EAM (force field) run on Au₅Ni₃ (#99) finished: mean atomic volume = 15 Å^3/atom